First-principles data

Crystal & Symmetry & System & Theory & Remark & Calculated band gap [eV] & experiment \\
\hline
La3ScO6 & R-3 & - & DFT-HSE06 & - & 5.64 & - \\
Lu3ScB8 & P6/mmm & +1% biaxial strain in the (11-20) plane & r²SCAN+SOC & - & 0.00 & - \\
TaWV$_2$S$_8$ & Pmm2 & +2.4% (010) biaxial strain & PBEsol+DMFT & - & 0.00 & - \\
BaMg$_2$Au$_2$ & I4/mmm & - & rev-vdW-DF2 & - & 0.00 & - \\
ordered Ca$_2$Sb$_{0.5}$As$_{0.5}$ & P4/mmm & - & HSE12 & - & 0.00 & - \\
Rh5Pt & Cmmm & - & r²SCAN+rVV10 & - & 0.00 & - \\
TaRu$_4$CN$_4$ & P3m1 & - & DFT-HSE06 & - & 0.00 & - \\
ordered In$_{0.25}$Al$_{0.75}$P & P3m1 & under +4.5% shear between [0001] and [1$\bar{1}$00] & WC & - & 1.32 & - \\
GaAl$_3$P$_2$Bi$_2$ & R3m & +1.5% (0001) biaxial strain & HSE03 & - & 0.00 & - \\
ferroelectric LiNbO$_3$ & - & uniaxial strain ε = +2.4% along [0001] & DFT-r2SCAN & - & 3.99 & unstrained LiNbO3 (trigonal, R3c): band gap 4.2 eV (single crystal) \\
TlKHgTe & F$\bar{4}$3m & - & DSH & - & 1.74 & - \\
Fe$_3$N$_2$ & I4/mmm & uniaxial strain ε = +0.75% along [100] & DFT-HSE06 & not the ground state & 0.00 & - \\